Calculated properties

| compound | functional | remark | result |
|---|---|---|---|
| cubic HoMg(111) on a cubic Cs<sub>2</sub>GeF<sub>6</sub>(111) substrate | r2SCAN+rVV10 | this method failed a lab check: work of separation | work of separation per unit area 0.29 J/m² |
| hexagonal BeO(10-10) on a hexagonal CdBr<sub>2</sub>(0001) [4H polytype] substrate | r2SCAN+rVV10 | - | work of separation per unit area 0.26 J/m²; shortest distance across the interface 3.09 Å; interfacial dipole 0.22 eV |
| C2/m Al2O3(100) on C2/m Ga2O3(100) | r2SCAN+rVV10 | - | work of separation per unit area 2.05 J/m²; shortest distance across the interface 1.92 Å; interfacial dipole 0.16 eV |
| tetragonal Mo<sub>5</sub>Si<sub>3</sub>(110) on an orthorhombic Cu<sub>3</sub>Al(100) substrate | r2SCAN+rVV10 | - | work of separation per unit area 3.49 J/m²; shortest distance across the interface 2.37 Å; Φ(Mo<sub>5</sub>Si<sub>3</sub>) − Φ(Cu<sub>3</sub>Al) -0.47 eV |